According to r2SCAN+rVV10, the reaction O-[C4H12NSi]* + Ru(acac)3 → O-Ru(acac)2* + [C4H12NSi]acac (Ru(acac)3 = tris(acetylacetonato)ruthenium) at a full inhibitor layer of bis(dimethylamino)dimethylsilane (bound by SiMe2(NMe2)2 + H* → SiC4H12N* + C2H7N; 2.1 per nm²), less one molecule per cell, on a-SiO2 (4.1 OH/nm²) (1.45 nm² cell) (remark: one patch of a glass that a learned potential made; the reference layer relaxed to a lower form; the slab has a lower form) has a Bader charge of the reacting Si atom at the transition state of 3.12 e and a Bader charge of the reacting Ru atom at the transition state of 1.67 e.